InGaZnO4 quenched into the amorphous state at 3 K ps⁻¹, O atom (bonded to 1 In, 1 Ga and 1 Zn; 2.77 Å from the defect) at an O vacancy holding one H (charge +1; as H on metal; the missing O was bonded to 2 In and 1 Zn; nearest metals Zn at 1.8 Å, In at 2.1 Å, In at 2.1 Å, Ga at 3.3 Å and Zn at 3.5 Å) by LAK on r2SCAN geometries (remark: such values missed their lab check; a learned potential made the glass) => ¹⁷O quadrupolar coupling constant C_Q 4.20 MHz